Task: estimate the r²SCAN result for LaRhZn4 (space group #216).
Answer: mean atoms-in-molecules (AIM) charge on La 1.36 e, mean atoms-in-molecules (AIM) charge on Rh -0.79 e and mean atoms-in-molecules (AIM) charge on Zn -0.14 e

Q: What does r2SCAN+rVV10 give for Nb2MoS6 (space group #12)?
A: The Nb quadrupolar coupling magnitude is 49.0 MHz and the highest nuclear quadrupole resonance frequency of niobium is 8.13 MHz.